Computed values

[r2SCAN+U] orthorhombic Eu3Mn2AmO8 in Amm2: mean Bader basin volume (Eu) = 16.2 Å³, mean Bader basin volume (Mn) = 7.3 Å³, mean Bader basin volume (Am) = 17.9 Å³, mean Bader basin volume (O) = 12.6 Å³
[r²SCAN] orthorhombic BaSrPb in Pnma: mean Bader basin volume (Ba) = 35.4 Å³, mean Bader basin volume (Sr) = 24.6 Å³, mean Bader basin volume (Pb) = 67.2 Å³
[r²SCAN] monoclinic Ba2BiSbO6 in C2/m: mean Bader basin volume (Ba) = 23.3 Å³, mean Bader basin volume (Bi) = 16.3 Å³, mean Bader basin volume (Sb) = 9.0 Å³, mean Bader basin volume (O) = 14.2 Å³
[r2SCAN+U] trigonal NaCaCeF6 in P3: mean Bader basin volume (Na) = 8.5 Å³, mean Bader basin volume (Ca) = 11.3 Å³, mean Bader basin volume (Ce) = 16.0 Å³, mean Bader basin volume (F) = 13.6 Å³